DFT results

1. Pb3Pd2RhY2Yb (Amm2, #38): r2SCAN meta-GGA principal EFG component Vzz at the Y site -0.62 ×10²¹ V/m², yttrium electric field gradient (EFG) asymmetry parameter 0.92, principal EFG component Vzz at the Rh site 9.94 ×10²¹ V/m², rhodium electric field gradient (EFG) asymmetry parameter 0.10, principal EFG component Vzz at the Pd site 13.7 ×10²¹ V/m², palladium electric field gradient (EFG) asymmetry parameter 0.09
2. TlAt5 (Cm): r2SCAN+rVV10 Tl 6s orbital occupancy per atom 2.0, normalized first moment of the occupied Tl 6s projected density of states about the VBM -4.58 eV, Tl 6p orbital occupancy per atom 1.1, normalized first moment of the occupied Tl 6p projected density of states about the VBM -3.73 eV, At 6p orbital occupancy per atom 5.0, normalized first moment of the occupied At 6p projected density of states about the VBM -1.85 eV
3. trigonal GST124: r2SCAN+rVV10 band gap pressure coefficient -149 meV/GPa, computed band gap volume deformation potential 4.81 eV, computed direct band gap deformation potential ∂Eg,dir/∂ln V 6.92 eV, K 32.4 GPa
4. KEuGe2O6 (C2/c): HSE06 hybrid DFT computed minimum direct band gap 3.29 eV
5. BiF8Ta (P21/m, #11): GW (G0W0 from r2SCAN) computed bandgap 8.26 eV
6. Ag2Sc2Se6U (C2/m, #12): r2SCAN+rVV10 mean atomic volume 24.4 Å³ per atom
7. Na2Pb3Te4 (C2/m, #12): r2SCAN+rVV10 hull distance 81 meV/atom, atomisation energy per atom 3.01 eV/atom, crystal density 5.81 g/cm3, ΔHf (incl. SOC) -0.552 eV/atom
8. C6H8N2NiO4S (Cmcm, #63): r2SCAN+rVV10 shifted to the HSE06 gap refractive index in the long-wavelength limit 1.82, ε_inf 3.32, index of refraction at 589 nm 1.87, long-wavelength refractive-index anisotropy 0.208, birefringence at 589 nm 0.261, V-number 22
9. Ga2NbZr2 (P4/mbm, #127): r2SCAN meta-GGA mean Bader charge on zirconium atoms 1.32 e, mean Bader charge on niobium atoms 0.14 e, mean Bader charge on gallium atoms -1.39 e
10. NaLi2MnO4 (Pmn21): r2SCAN+U average on-site plus induced spin moment μs per Mn 2 Bohr magnetons
11. Ac3LiMn2O9 (P-3m1, #164): r2SCAN+U computed minimum direct band gap 2.93 eV, computed Eg (with SOC) 2.53 eV
12. Be2CsF8Tl (C2/m, #12): r2SCAN meta-GGA density-of-states mass of conduction electrons 1.6 m0, conduction band effective density of states Nc at room temperature 5.1e+19 per cm³, ΔE to next CB 4.37 eV, effective mass of a hole (m*h) 16 m0, hole density-of-states effective mass 23 m0, Nv at room temperature 2.7e+21 per cm³